DFT results

## NiRh6Ir in P4/mmm
DFT-r2SCAN results
theoretical band gap: 0.00 eV

## Y4Te3Se4 in C2/m
r2SCAN+rVV10 results
C44: 26.5 GPa
C55: 31.9 GPa
C66: 24.9 GPa
C15: -4.0 GPa
C25: -0.1 GPa
C35: -1.4 GPa

## Sc3MgO in Cm
DFT-r2SCAN results
DOS at the Fermi level: 0.76 per eV per atom

## La2ZnSb4 in P-4m2
r2SCAN+rVV10 results
unscreened Drude plasma energy: 4.43 eV
lowest unscreened intraband plasma energy over electric-field directions: 1.69 eV
lowest plasmon excitation energy: 14.15 eV
solar absorptivity of the opaque material: 50 %
luminous transmittance T_lum for a 10 nm thin film: 30 %
hyperbolic bandwidth: 0.45 eV

## LiYCuIn in F-43m
DFT-r2SCAN results
formation energy per atom: -0.43 eV atom⁻¹

## RhAuSb4 in P21/c
DFT-r2SCAN results
Rh 4d orbital occupancy per atom: 8.4
EF-referenced center of mass of the occupied Rh 4d partial DOS: -2.74 eV
Au 5d orbital occupancy per atom: 9.5
EF-referenced center of mass of the occupied Au 5d partial DOS: -5.38 eV
Sb 5s orbital occupancy per atom: 1.7
EF-referenced center of mass of the occupied Sb 5s partial DOS: -9.31 eV

## LuRhIn5 in P4/mmm
DFT-r2SCAN results
hyperbolic bandwidth: 0.00 eV
mean imaginary part of the interband dielectric function from 800 to 2500 nm: 31

## C5H5BO4 in P21/c
r2SCAN+rVV10 results
me*: 10.00 m₀